First-principles data

- tetragonal Sn8GeSi7 [P-4], neutral tin vacancy defect (VSn) (site 1 of 4), 32-atom cell, μ_i = μ_i(pure element): rev-vdW-DF2 (remark: doubtful: it includes the strain energy of another functional's geometry) formation energy 3.03 eV
- cubic Ba2ScRuO6 [Fm-3m], neutral oxygen vacancy defect (VO), 30-atom cell, μ_i = μ_i(pure element): hybrid DFT (HSE06) (remark: not the ground state; doubtful: it includes the strain energy of another functional's geometry) formation energy 3.84 eV
- Sc4IrCo2 [R-3m], neutral Ir-on-Sc antisite (11-fold site), 28-atom cell, from the pure elements: DFT-LDA (remark: doubtful: it includes the strain energy of another functional's geometry) formation energy 0.58 eV
- Ni9Zn2Sb [P4/mmm], neutral Ni vacancy (site 2 of 4), 48-atom cell, from the pure elements: r2SCAN+rVV10 (remark: doubtful: it includes the strain energy of another functional's geometry) formation energy 1.59 eV
- tetragonal CsKS [P4/nmm], neutral potassium vacancy defect (VK), 24-atom cell, μ_i = μ_i(pure element): vdW-DF-C09 (remark: doubtful: it includes the strain energy of another functional's geometry) formation energy 2.90 eV
- orthorhombic InGa2P3 [Pmn21], neutral gallium on the phosphorus site (GaP) (next to 4 Ga), 24-atom cell, μ_i = μ_i(pure element): DFT-LDA (remark: doubtful: it includes the strain energy of another functional's geometry) formation energy 2.14 eV
- rhombohedral Y3Sc2In2N7 [R3m], neutral indium on the scandium site (InSc) (site 1 of 2), 42-atom cell, μ_i = μ_i(pure element): PET-OMat-S (machine-learned potential) formation energy 4.28 eV
- Mg4Rh5Zn [P4/mmm], neutral Zn vacancy, 40-atom cell, from the pure elements: DFT-LDA (remark: doubtful: it includes the strain energy of another functional's geometry) formation energy 3.57 eV
- YTi2Al4 [I4/mmm], neutral Ti vacancy, 28-atom cell, from the pure elements: DFT (PBEsol) formation energy 2.54 eV
- Na2BiInSe4 [P2/m], neutral Bi-on-Na antisite (site 1 of 2), 32-atom cell, from the pure elements: DFT (PBEsol) formation energy 2.13 eV
- tetragonal Ti2TaNbC4 [I4/mmm], neutral titanium vacancy defect (VTi), 32-atom cell, μ_i = μ_i(pure element): DFT (PBEsol) formation energy 6.87 eV
- hexagonal LaNi2Al3 [P6/mmm], neutral nickel vacancy defect (VNi), 54-atom cell, μ_i = μ_i(pure element): r2SCAN+rVV10 formation energy 1.28 eV
- cubic barium stannate, neutral barium self-interstitial (Ba_{i}), 40-atom cell, μ_i = μ_i(pure element): vdW-DF-cx (remark: doubtful: it includes the strain energy of another functional's geometry) formation energy 9.03 eV
- TaWS3Se, neutral sulfur vacancy defect (VS) (site 1 of 3) in a sheet, 36-atom cell, μ_i = μ_i(pure element): DFT (PBEsol) formation energy 3.44 eV
- AuAl7 [Fm-3m], neutral C interstitial, 64-atom cell, Au-rich: hybrid DFT (HSE06) (remark: doubtful: it includes the strain energy of another functional's geometry) formation energy 1.20 eV
- monoclinic Y6SiAs2Se3 [C2/m], neutral arsenic vacancy defect (VAs), 36-atom cell, μ_i = μ_i(pure element): PET-OMAD-S (machine-learned potential) formation energy 3.92 eV